tetragonal cesium superoxide, pressure: 4 GPa / DFT (LDA) / lowest zone-center optical phonon frequency (negative if imaginary) 198.4 cm^-1
TlPbI3 (thallium lead iodide) in Pm-3m, pressure: 2 GPa / PET-MAD-S 1.6 (machine-learned potential) / lowest zone-center optical phonon frequency (negative if imaginary) -41.76 cm^-1